Experiment gives AgGaS2 (I-42d) a formation enthalpy of -302.8 kJ/mol (298 K, EMF). According to MACE-MPA-0 (machine-learned potential), chalcopyrite AgGaS2 (I-42d) has a formation energy of -0.5 eV/atom. At the PET-OMat-S (machine-learned potential) level, Ti4Si3Ge (Pmmm) (+2% biaxial strain in the (010) plane) shows a volume of 15 Å³/atom. According to DFT (PBEsol), Ca₂PBr (P-6m2, no. 187) has a volume of 31 Å³/atom. At the DFT (PBE) level, Fe₄DyLu (F-43m, no. 216) shows a density of states within about 0.2 eV of the Fermi level of 1.908 states/eV per atom, a spin polarisation near the Fermi level of 55.44 % and a largest spin moment on one atom of 5.101 μB. At the PBE+D3(BJ) level, SnHfS₄ (P2/m, no. 10) (+1.5% (100) biaxial strain) shows a lattice constant a of 5.700 Å, a lattice constant b of 3.679 Å, a lattice constant c of 6.453 Å, a density of 5.223 g/cm³, a mean distance to the nearest neighbour of 2.560 Å and a shortest distance from S to its first shell of neighbours of 2.548 Å. In the lab, unstrained GaSe (phase not stated) shows an electron mass of 0.5 m_e (in the basal plane, indirect-gap conduction band minimum). At the PBE+D3(BJ) level, 3R-GaSe (+2% (0001) biaxial strain, out-of-plane dimension fixed) shows an electron effective mass of 0.08 m_e. At the DFT (LDA) level, a two-dimensional (2D) nanosheet of HfTe₂ (with the lattice vectors of VTe₂) shows a work function of 4.5 eV. According to Stillinger-Weber (force field), a two-dimensional (2D) nanosheet of ordered Mo₀.₂₅W₀.₇₅S₀.₅Se₁.₅ (biaxial strain ε∥ = -3%) has an energy relative to the unstrained cell of 26.91 meV/atom and a mean in-plane stress, positive in tension of -5.006 N/m.